r2SCAN ΔSCF on r2SCAN+rVV10 geometries gives a C atom (bonded to 3 H and C; one of 4 alike) of intact adsorbed Zr(NEtMe)4 on bare Ir(111) (coverage 0.63 per nm²) (remark: not checked against measurements) an initial-state part of the C 1s shift (relative to C bonded to 3 H and C in gaseous Zr(NEtMe)4, after adding the adsorbate-free surface's work function) of 1.66 eV. PBE0-D3(BJ)//ωB97X-D3(BJ) gives the gas-phase abstraction Al(CH3CH(CH3)O)(CH3)2 + O → Al(CH3C(CH3)O)(CH3)2 + OH (remark: the same calculation in ωB97M-V missed its lab check on activation energies; the saddle lies below the separated products) a Δ‡H at 298 K (triplet PES, referenced to separated reactants) of -145.7 kJ/mol. HSE06 on r2SCAN geometries predicts that an O atom (bonded to 2 In and 1 Ga; 2.84 Å from the defect) at an O vacancy holding one H (charge +1; as H on metal; the missing O was bonded to 2 In and 2 Zn; nearest metals Zn at 2.0 Å, In at 2.1 Å, In at 2.1 Å, Ga at 3.7 Å and Ga at 3.7 Å) in amorphous multicomponent oxide with In, Ga and Zn cations in a mole ratio of 5:1:6 (remark: such values missed their lab check; a learned potential made the glass; includes a lasting rearrangement of the glass) has a nuclear quadrupole coupling constant C_Q of ¹⁷O of 4.70 MHz. PBE0-D3(BJ)//ωB97X-D3(BJ) gives the ligand swap between (cod)Pt(CH3)2 and Al(CH3)2Cl in the gas phase, forming (cod)Pt(CH3)Cl + Al(CH3)3 (cod: 1,5-cyclooctadiene) (remark: not checked against measurements) a heat of reaction ΔH at 298 K of 49.7 kJ/mol. TASK gives a vacant Si site near the interface between a SiO2 overlayer and Si0.75Ge0.25(110) constrained to the in-plane lattice of Si (8.7 Å from interface 1 on the Si0.75Ge0.25 side, at a site with 3 Ge and 1 Si nearest neighbours) (remark: one site in one model; the same calculation in HSE06 missed its lab check) a defect effective U parameter centered on charge state -1 of 0.31 eV and a defect effective U parameter centered on charge state -2 of 0.35 eV. RPBE//rev-vdW-DF2 gives an adlayer of atomic Cu on Al/Cu-terminated θ-CuAl2(101) (1.41 nm² surface supercell) (remark: not checked against measurements; the surface itself rearranges) an adsorbate formation energy averaged over the layer, 6.4 nm⁻², taking Cu(s) as the zero of energy for Cu of -0.17 eV and an adsorbate formation energy averaged over the layer, 23.4 nm⁻², taking Cu(s) as the zero of energy for Cu of 0.03 eV. transition-state theory on rev-vdW-DF2//r2SCAN+rVV10 gives the etch step *OH + *OH → *O + H2O(g) (H2O forming from OH and a neighbouring OH; once the site has reacted with 2 HBr) on clean RuO2(110) (surface unit cell of 1.18 nm²) (remark: not checked against measurements; its electronic state is in doubt; r2SCAN+rVV10's magnetism here may be an artefact; the initial surface may have a lower form; the products lie above the transition state) a log10 k for crossing the barrier at 25 °C (k in s⁻¹) of -18.6, a log10 k for crossing the barrier at 250 °C (k in s⁻¹) of -4.6 and a log10 k for crossing the barrier at 600 °C (k in s⁻¹) of 2.8. PBEsol on HSE06 geometries predicts that the Ge–Si complex (Ge_Zr–Si_Zr) in monoclinic O2Zr [P21/c] (charge +1, spin 1/2, about C1 symmetry, nucleus: O with 3 Zr at 2.12 to 2.25 Å and 1 O at 2.14 Å, with the most spin) has a ¹⁷O isotropic hyperfine coupling constant of -53.1 MHz, an anisotropic part b of the ¹⁷O hyperfine interaction (A∥ = a_iso + 2b) of -77.0 MHz, a ¹⁷O quadrupole coupling constant of -6.81 MHz and a site spin magnetisation (Voronoi-cell integration) of 0.496 electrons. DFT (r2SCAN) gives La migration by the vacancy mechanism in TaC [Fm-3m] (on Ta's site, paired with a vacancy of Ta) (remark: not checked against measurements; activation energies built on it missed their lab check) a migration barrier in all three dimensions of 4.82 eV and a highest saddle-point energy for solute jumps, relative to the most stable solute–vacancy pair of 2.87 eV. B2GP-PLYP-D3(BJ)//ωB97X-D3(BJ) gives the gas-phase dissociation YH(tBu)2 → Y(tBu)2 + H (remark: not checked against measurements) a BDE(0 K) of 3.00 eV. HSE06 on r2SCAN geometries predicts that a Zn atom (bonded to 4 O; 2.50 Å from the defect) at interstitial H (charge -1; as a hydroxyl; nearest metals Ga at 2.5 Å, Zn at 2.5 Å, Zn at 2.5 Å, Ga at 3.0 Å and Ga at 3.0 Å) in amorphous Ga-Zn oxide (Ga:Zn = 2:1) (remark: such values missed their lab check; a learned potential made the glass; metals trap two of the electrons; includes a lasting rearrangement of the glass) has a ⁶⁷Zn quadrupole coupling constant (C_Q) of -22.1 MHz. optB88-vdW//rev-vdW-DF2 predicts that the reaction Co(tmeda)Cl2(g) + 2/7 (CH3)2NNH2(g) → Co(s) + 6/7 tmeda(g) + 1/7 CH3N(CH3)CHCHN(CH3)CH3(g) + 4/7 HCN(g) + 2 HCl(g) (tmeda: tetramethylethylenediamine) (remark: this method missed its lab check, putting depositions too far uphill) has a ΔEel for the reaction of 1.84 eV, a reaction free energy at 200 °C with each gas at 1 bar of -0.04 eV, a reaction free energy at 300 °C with each gas at 1 bar of -0.36 eV and a reaction free energy at 400 °C with each gas at 1 bar of -0.68 eV. DFT (PBEsol) predicts that a single N atom adsorbed on Zr(0001) (remark: not checked against measurements; the adatom is metastable, as it's lower once it enters or rearranges the surface) has a ΔE_ads from the free atom (negative = exothermic) of -8.527 eV. transition-state theory on rev-vdW-DF2//r2SCAN+rVV10 gives the reaction P(SiH3)3(g) + Cl* → P(SiH3)2* + SiH3Cl(g) (exchange with a surface group; the two bonds swap partners) at a surface Si atom on chlorine-covered Si(001) with a (2×1) reconstruction (2.36 nm² surface cell) (remark: not checked against measurements) a log10(r/s⁻¹) per free site from the gas at 1 Torr and 400 °C of -8.3, a log10(r/s⁻¹) per free site from the gas at 1 Torr and 600 °C of -6.7, a log10(r/s⁻¹) per free site from the gas at 1 Torr and 800 °C of -5.6, a log10(r/s⁻¹) per free site from the gas at 1 Torr and 1000 °C of -4.8, a log10(k/s⁻¹) from the adsorbed state at 400 °C of 0.4 and a log10(k/s⁻¹) from the adsorbed state at 600 °C of 2.5. DFT (PBEsol) gives substitutional As on the O site in c-In2O3 (charge state +3, As relaxed off-center, resembling an interstitial–vacancy pair) a 2nd shortest As–In distance, counting neighbors of As and of its unrelaxed position of 2.85 angstrom, a longitudinal force constant between As and the 2nd nearest of the In atoms neighboring it or its starting site of 3.2 eV/Å², a 3rd shortest As–In distance, counting neighbors of As and of its unrelaxed position of 3.44 angstrom, a longitudinal spring constant between arsenic and its 3rd nearest indium atom among the neighbors of its relaxed and initial positions of 0.7 eV/Å², an arsenic–indium separation for the 4th closest In in the combined coordination environment of As and its unrelaxed site of 3.75 angstrom and a stretching constant k(As–In) for the 4th nearest In among atoms neighboring As or its starting site of 0.5 eV/Å². HSE06 (partly with r2SCAN force constants) + T-matrix and Boltzmann transport gives B at an interstitial site in GaN (defects of charge +1 at 1×10²⁰ cm⁻³, no scattering by free electrons or holes, mean over crystal directions) (remark: the same calculation in r2SCAN missed its lab check on dopants that give free carriers; the defect's scattering is probably a little low) a κph at T = 200 K of 187 W/mK, a κph at T = 400 K of 97.6 W/mK and a κph at T = 600 K of 69.0 W/mK. PBEsol on HSE06 geometries gives vanadium (V, which isn't a vacancy) on Ti's site in tetragonal SrTiO3 [I4/mcm] (charge -1, spin 1, about C1 symmetry, nucleus: V with 6 O at 1.96 to 2.03 Å, part of the defect and with the most spin) (remark: some of the distortion may be the host's own) a site spin magnetisation (Voronoi-cell integration) of 1.359 electrons. PBEsol ΔSCF on r2SCAN+rVV10 geometries predicts that a surface W atom (bonded to H and 10 W; level with the adsorbate-free surface's top heavy atom; one of 2 alike) beside the adsorbed product of the step Et* → CH2=CH2* + H* (earlier: Et is adsorbed alone) on bare W(110) surface (coverage = 0.88/nm2) (remark: its lab check passed, but had no case like this; the product may have lower forms) has a W 4f7/2 binding energy (referenced to the Fermi level, calibrated to one measured line) of 31.20 eV and a W 4f7/2 BE shift from the substrate signal of -0.20 eV. DFT (r2SCAN) gives an O atom (bonded to 3 In; to 2 In and 1 Zn without the defect; 3.57 Å from the defect) at an O vacancy holding one H (charge +1; as H on metal; the missing O was bonded to 3 In and 1 Zn; nearest metals In at 2.3 Å, In at 2.4 Å, In at 2.4 Å, Zn at 2.7 Å and In at 2.9 Å) in a-InZnO (In:Zn = 2:1) (remark: not checked against measurements; a learned potential made the glass; the structure isn't a minimum in HSE06; includes a lasting rearrangement of the glass; without the cell's charged background, about 0.2 eV higher per unit of positive charge; with the core hole its sign may differ) an O 1s binding energy shift in the initial-state approximation, relative to the O mean in the pristine film of -0.52 eV and an initial-state O 1s core-level shift (CLS) from the same atom's binding energy in the pristine structure of -0.34 eV. r2SCAN on HSE06 geometries gives the N–Ta complex (N_O–Ta_Hf) in polar orthorhombic HfO2 [Pca21] (charge +1, spin 1/2, on the O site with 3 Hf at a mean 2.10 Å, about C1 symmetry, nucleus: O with 3 Hf at 2.03 to 2.16 Å, 2.68 Å from the atom with the most spin) (remark: the electron may be partly the host's own; in a test radical the isotropic part was over 25% off the all-electron value) a ¹⁷O isotropic hyperfine coupling constant of -13.8 MHz and an anisotropic part b of the ¹⁷O hyperfine interaction (A∥ = a_iso + 2b) of -7.13 MHz. harmonic transition-state theory on optB88-vdW//rev-vdW-DF2 predicts that the reaction Mo((CH3)3CN)2(N(CH3)2)* → Mo((CH3)3CN)(N(CH3)2)* + (CH3)3CN* on Si-terminated Mo5Si3(110) (remark: the same calculation in rev-vdW-DF2 missed its lab check on barriers; a ligand is bound by another atom than usual) has a log10 kb (s⁻¹ per site, unit coverages) at 300 °C of -1.0. PBEsol (partly with r2SCAN force constants) + T-matrix and Boltzmann transport predicts that substitutional Ba on the Ga site in monoclinic Ga2O3 (Ga(tet) site, charge state -1, excluding phonon-carrier scattering, isotropic average) (remark: the same calculation in r2SCAN missed its lab check on dopants that give free carriers; the defect's scattering is probably a little low) has a lattice contribution to the thermal conductivity at room temperature with 1 × 10¹⁷ defects per cm³ of 16.9 W/mK, a kL (300 K, defect conc. 1e18 cm⁻³) of 16.7 W/mK, a phonon contribution to the thermal conductivity at room temperature with 1 × 10¹⁹ defects per cm³ of 15.2 W/mK, a κph (T = 300 K, N_def = 1 × 10²⁰ cm⁻³) of 10.1 W/mK and a phonon thermal conductivity at room temperature and a defect density of 1 × 10²¹ cm⁻³ of 4.29 W/mK. PBE0-D3(BJ) on r2SCAN+rVV10 geometries predicts that the reaction Si-O + HBr → Si-Br + H-O of one molecule with one Si-O bond in methylated silica glass (SiCOH) with three Si atoms per methyl group (simulation cell Si30C10O55H30) (single reaction site picked for a low TS: breaking bond 1.62 Å, first shell of attacked Si 4 O, first shell of leaving O 2 Si, angle at leaving atom 122°) (remark: the same calculation in r2SCAN+rVV10 missed its lab check on reaction energies; the glass is a bond-switching model; the attacked bond doesn't fully break) has a ΔE_rxn (vs. free molecule + empty glass, negative = favourable) of 0.24 eV. r2SCAN+rVV10 on rescaled r2SCAN geometries gives interstitial C (C_i) diffusion in hexagonal Hf [P63/mmc] (remark: the same calculation in r2SCAN missed its lab check on diffusivities) a migration energy for three-dimensional diffusion excluding zero-point energy of 2.91 eV and a 3D diffusion barrier with r2SCAN zero-point correction of 2.88 eV. rev-vdW-DF2 gives the reaction Al(C2H5)3* → Al(C2H5)2* + C2H5* on the Al/Sc termination of Al3Sc(111) precovered by Cp at 2.5 per nm² (2.03 nm² surface supercell) (remark: this method missed its lab check on clean surfaces' barriers; any barrier to entering the layer is left out) an ETS relative to the gas-phase reactant of -0.73 eV. r2SCAN on r2SCAN+rVV10 geometries predicts that a C atom (bonded to 3 H and Hf) of intact adsorbed Hf(MeCp)2Me(OMe) on SiO2 (amorphous, 4.1 surface F per nm²) (coverage = 0.69/nm2) (remark: one small patch, and a learned potential made the glass; the surface is metastable, as it has a lower form; partly dissociated, with a bond stretched by over 18%) has a C Bader charge (ground state) of -0.31 e, a QTAIM charge of C in the presence of the core hole, including the hole's charge of -1.20 e and an increase in the adsorbate's Bader electron population with the core hole (an overestimate of the charge transfer) of 0.06. B3LYP-D4/C-PCM predicts that the 3rd TS of Si-N scission in SiCN wet etching (etchant HF, water solvent, cluster model SiF3-N(CH3)SiH3) (3 further explicit waters, etchant at 1 mol/L, associative path; at this point: Si-O forms) has a length of the Si–N bond to the leaving group of 1.933 angstrom, an imaginary frequency magnitude of 80 1/cm, a bond-forming Si–O distance of 3.012 angstrom and an angle between the forming bond and the leaving-group bond of 87 deg. rev-vdW-DF2 gives SiH3CH3 adsorbed on the Si-terminated CoSi2(111) surface precovered with 16.1 Si atoms/nm² (1.12 nm² surface supercell) a d(C–H) in the adsorbate of 1.10 angstrom, a d(C–Si) in the adsorbate of 1.88 angstrom and a longest Si-H bond length in the adsorbate of 1.50 angstrom. r2SCAN+rVV10 gives a 2-atom Sb cluster on hydroxylated α-Al2O3(0001), with 15.3 bridging OH per nm² (lowest form found, unreacted with the surface) (remark: this method missed its lab check; the flat form isn't level) an energy released per atom when isolated adatoms aggregate into the cluster (positive if exothermic) of 1.26 eV, an energy required to detach a single atom from the cluster onto the bare surface as an isolated adatom of 2.52 eV and an Eb = (E_slab + n E_atom − E_cluster/slab)/n of 1.71 eV. hybrid DFT (HSE06) predicts that Ga on Si's site next to S on C's site in 4H-SiC [P63mc] (in its lowest form at each charge) (remark: its two charges lie on unlike sites or axes; not checked against measurements) has a (+/0) thermodynamic transition level above the valence band edge of 2.90 eV, a linear pressure coefficient of ε(+1/0) − E_VBM of 6 meV/GPa and a d[EC − ε(+1/0)]/dP of -3 meV/GPa. RPBE ΔSCF on r2SCAN+rVV10 geometries predicts that an N atom (bonded to 2 C and Zr, and to Mo of the surface; one of 3 alike) of intact adsorbed Zr(NEtMe)4 on bare Mo(110) surface (coverage = 0.65/nm2) (remark: not checked against measurements) has a core-level N 1s binding-energy shift (relative to N bonded to 2 C and Zr in gaseous Zr(NEtMe)4, after adding the adsorbate-free surface's work function) of 0.42 eV. DFT (r2SCAN) predicts that an O atom (bonded to 2 In and 2 Zn at 1.92 to 2.41 Å) in amorphous multicomponent oxide with In, Ga and Zn cations in a mole ratio of 2:1:3 (defect-free quenched configuration #3) (remark: such values missed their lab check; a learned potential made the glass) has a nuclear quadrupole coupling constant C_Q of ¹⁷O of -4.12 MHz and an electric field gradient asymmetry parameter of 0.47.